CdFeMn (#62) | HSE06 (remark: doubtful) | heat of formation: 0.2 eV per atom
MgCd (P4/mmm) | PBEsol | heat of formation: -0.1 eV per atom [measured: MgCd (B19, Pmma): formation enthalpy = -0.085 eV/atom]